zinc-blende SiGe [F-43m], P on Si's site next to interstitial H, an ordered alloy, charge +1, spin 1/2, about C3v symmetry, nucleus: Ge with 4 Si at 2.39 to 2.40 Å, 3.62 Å from the atom with the most spin, mean of 3 alike by hybrid DFT (HSE06) (remark: this charge is never the stable one; the isotropic part lacks core polarization) → smallest-magnitude principal value of the ⁷³Ge hyperfine tensor -10.5 MHz, intermediate-magnitude principal value of the ⁷³Ge hyperfine tensor -11.0 MHz, principal ⁷³Ge HFCC of greatest magnitude -13.7 MHz